First-principles data

Crystal & System & Theory & Remark & log10 of the rate constant from the adsorbed state in s⁻¹ at 250 °C \\
\hline
Ru(0001) (clean surface) & reaction [C4H9S]* + Ru(PhEt)(Et-chd) → [C4H9S]Ru(PhEt)* + Et-chd (Ru(PhEt)(Et-chd) = (1-ethyl-1,4-cyclohexadiene)(ethylbenzene)ruthenium) at a full inhibitor layer of butanethiol (bound by BuSH → C4H9S* + ½ H2; 5.7 per nm²), less one molecule per cell,, 1.57 nm² cell, gas at 10 Pa & transition-state theory on optB88-vdW//r²SCAN+rVV10 & not checked against measurements; a structure isn't fully relaxed; from a constrained structure, not a true saddle; its electronic state is in doubt; with estimated vibrations & -34.2 \\